| Formula | Case | Theory | Remark | Core-level Pt 4f7/2 binding-energy shift (relative to Pt bonded to 8 C in gaseous Pt(MeCp)Me3) [eV] | Initial-state part of the Pt 4f7/2 shift (relative to Pt bonded to 8 C in gaseous Pt(MeCp)Me3) [eV] | Final-state (screening) part of the Pt 4f7/2 shift (relative to Pt bonded to 8 C in gaseous Pt(MeCp)Me3) [eV] |
|---|---|---|---|---|---|---|
| clean β-Si₃N₄(0001) surface | Pt atom (in C8H12Pt; bonded to 3 C, and to N of the surface) of reacted Pt(MeCp)Me3 (split into C9H15Pt (on N and Si) and H (on N)), surface coverage 0.67 nm⁻² | r²SCAN ΔSCF on r²SCAN+rVV10 geometries | not checked against measurements; the surface is metastable, as it has a lower form; other products may be lower; less sure for a transition metal in a compound | -0.07 | 1.27 | -1.34 |
| bare Si(100), with buckled dimers (p(2×2)) | Pt atom (bonded to 5 C, and to Si of the surface) of intact adsorbed Pt(MeCp)Me3, coverage 0.85 per nm² | r²SCAN ΔSCF on r²SCAN+rVV10 geometries | not checked against measurements; partly dissociated, with a bond stretched by over 18%; at best metastable, as a reacted form is lower; less sure for a transition metal in a compound | -0.92 | 0.93 | -1.85 |